[rev-vdW-DF2] Si(001)-(2×1) surface covered with adsorbed chlorine, band of the symmetric Si-Cl stretch of Cl bonded to Si (mixed with the Ge-Si stretch of Si bonded to three Cl and Ge; one mode per cell) at the reacting site after the step SiCl2(g) + Cl* → SiCl3* (at a surface Ge atom next to Si), supercell cross-section 2.4 nm² (remark: not checked against measurements; the product may have lower forms): infrared intensity per cell for polarization perpendicular to the surface = 17 km/mol
[rev-vdW-DF2] bare Ru(0001), band of the C-O stretch of CO bonded to W (mixed with the C-O stretch of CO bonded to Ru; the lower in wavenumber of 2 such; one mode per cell) at the reacting site after the step W(CO)5* → W(CO)4* + CO* (earlier: W(CO)6 dissociates at its bond to CO), 1.0 nm² cell (remark: not checked against measurements; the product may have lower forms): infrared intensity per cell for polarization perpendicular to the surface = 53 km/mol
[PBEsol] GaN(10-10) passivated with one NH2 group on every outermost Ga and one H atom on every outermost N, band of the rock of CH3 bonded to Si (mixed with the antisymmetric Si-C stretch of CH3 bonded to Si; the 2nd highest in wavenumber of 3 such; 2 modes per cell) at the reacting site after the step N-H* + SiMe3(NMe2) → N-SiMe3* + HNMe2, supercell cross-section 1.0 nm² (remark: not checked against measurements; another conformer than in r2SCAN+rVV10; the product may have lower forms; rough, from few k-points): IR intensity per cell summed over both in-plane directions = 92 km/mol
[PBEsol] amorphous InGaZnO4 with 6.9 OH per nm², band of the symmetric C-H stretch of CH2 bonded to C and Zn (one mode per cell) at the reacting site before the step O-H* + O-ZnEt* → (O)2Zn* + C2H6 (earlier: ZnEt2 binds at O-H and loses Et as C2H6), 1.2 nm² cell (remark: not checked against measurements; one small patch, and a learned potential made the glass; rough, from few k-points): IR intensity per cell summed over both in-plane directions = 6.1 km/mol
[PBEsol] amorphous SiO2 with a surface OH density of 4.1 nm⁻², band of the umbrella of CH3 bonded to C (mixed with the wag of CH2 bonded to C and N; 2 modes per cell) at the reacting site after the step O-H* + SiMe3(NEt2) → O-SiMe2(NEt2)* + CH4, supercell cross-section 1.5 nm² (remark: not checked against measurements; one small patch, and a learned potential made the glass; the product may have lower forms; rough, from few k-points): IR intensity per cell summed over both in-plane directions = 33 km/mol
[rev-vdW-DF2] β-Si3N4(0001) with 6.0 NH2 and 6.0 NH per nm², band of the rock of NH2 bonded to Si (the 2nd highest in wavenumber of 3 such; one mode per cell) at the reacting site before the step N-H* + N-Hf(NH2)3* → (N)2Hf(NH2)2* + NH3 (earlier: HfCl4 binds at N-H and loses Cl as HCl, then NH3 replaces the grafted group's Cl with NH2, releasing HCl (three times)), 1.5 nm² cell (remark: not checked against measurements): infrared intensity per cell for polarization perpendicular to the surface = 2.1 km/mol
[r2SCAN+rVV10] AlN(10-10) passivated with one NH2 group on every outermost Al and one H atom on every outermost N, band of the symmetric N-H stretch of weakly hydrogen-bonded NH2 bonded to Al and Hf (one mode per cell) at the reacting site after the step N-H* + Hf(NMe2)4 → N-Hf(NMe2)3* + HNMe2, supercell cross-section 0.9 nm² (remark: not checked against measurements; noisy force constants; the product may have lower forms): infrared intensity per cell for polarization perpendicular to the surface = 1.1 km/mol
[rev-vdW-DF2] bare Mo(110), band of the C-H stretch of CH2 bonded to three Mo (the higher in wavenumber of 2 such; one mode per cell) at the reacting site after the step Me* → CH2* + H* (earlier: Me is adsorbed alone), 1.1 nm² cell (remark: not checked against measurements; the product may have lower forms): infrared intensity per cell for polarization perpendicular to the surface = 1.4 km/mol